Simulation summary

crystal  space group  method  hole mass (harmonic mean over directions) [m_e]
moschelite (HgI)  I4/mmm  r2SCAN+D3(BJ)  0.587